| crystal | space group | method | remark | bulk modulus B [GPa] |
|---|---|---|---|---|
| Ga$_4$AlN$_2$As$_3$ | R3m | DFT-PBEsol | - | 91 |
| TiRuRhSn | F$\bar{4}$3m | PET-MAD-S 1.6 (machine-learned potential) | doubtful: the cell is unstable against strain in DFT | 184 |
| WTlOI$_2$Br$_2$ | C2/m | DFT (LDA) | - | 45 |
| LuRuSn | P4/nmm | DFT-HSE06 | - | 95 |
| TiTa$_2$W | P4/mmm | DFT-HSE06 | - | 192 |
| NiAu$_2$Zn | P4/mmm | DFT-PBEsol | - | 172 |
| B$_3$N$_2$P | I$\bar{4}$m2 | PET-OMat-S (machine-learned potential) | - | 255 |
| In$_3$BP$_4$ | P$\bar{4}$m2 | DFT-r2SCAN | - | 80 |
| La$_2$Rh$_4$NiPdB$_2$ | I4/mmm | MACE-MPA-0 (machine-learned potential) | - | 145 |
| Ba2Mg2P2O | P63/mmc | DFT-PBEsol | - | 57 |
| BaMg2Cu | R3m | MACE-MPA-0 (machine-learned potential) | - | 24 |
| SrPt$_3$Ga$_2$ | P6/mmm | HISS | - | 144 |
| MgPbHg2S4 | I-42m | HISS | - | 56 |
| MgZnInSn | P3m1 | DFT-PBEsol | - | 45 |
| Na2InSbI6 | R3 | PET-OMAD-S (machine-learned potential) | - | 14 |
| Cd$_2$MgSTe$_2$ | Cm | DFT-PBEsol | - | 45 |